Simulation summary

compound, symmetry, system, functional, remark, result
CdZnS2, R3m, -, GGA-PBEsol, -, theoretical smallest direct gap 1.239 eV
Mg2LaAs2, P-3m1, -, SevenNet-l3i5 (machine-learned potential), -, elastic constant C44 35.62 GPa; Poisson's ratio (Hill average) 0.288; longitudinal speed of sound in a polycrystal 4.599 km/s; transverse speed of sound in a polycrystal 2.511 km/s; elastic Debye temperature 286.1 K
Ba2IrCu, R3m, -, PET-OMAD-S (machine-learned potential), -, lowest optical phonon at the zone centre (negative if imaginary) 52.89 cm⁻¹
Sr2K2AsPO8, Amm2, -, r²SCAN, doubtful, hole mass (harmonic mean over directions) 6.614 m_e
CuAu-ordered CuInS2, P-4m2, -1% biaxial strain in the (001) plane, r²SCAN+D3(BJ), -, "energy relative to the unstrained cell 1.204 meV/atom; mean in-plane stress, positive in tension -0.811 GPa"
Y6In3PN2, C2/m, -, GGA-PBEsol, -, volume 22.1 Å³ per atom
ScAl2N3, I-4m2, pressurized to 2.5 GPa, mTASK, -, theoretical smallest direct gap 3.799 eV
Cd4SSe2Te, R3m, +1% biaxial strain in the (10-10) plane, GGA-PBEsol, -, "energy relative to the unstrained cell 1.217 meV/atom; mean in-plane stress, positive in tension 0.683 GPa"